Calculated properties

G0W0@r2SCAN gives Al1 B6 Bi1 O18 Sr6 (space group R-3) a calculated band gap by G0W0 of 6.75 eV.